Calculations on CoNiIn2 (#123) with r2SCAN yield a near-Fermi-level density of states (DOS, window half-width ≈ 0.2 eV) of 0.426 states/eV per atom, an average electron speed at the Fermi level of 6.214 10⁵ m/s, a spin polarisation near the Fermi level of -21.79 % and a highest spin moment of any atom of 1.232 Bohr magnetons. Calculations on WPd2 (#71) (lattice parameters set to NbPd2 values) with r2SCAN yield a near-Fermi-level density of states (DOS, window half-width ≈ 0.2 eV) of 0.550 states/eV per atom and an average electron speed at the Fermi level of 5.065 10⁵ m/s.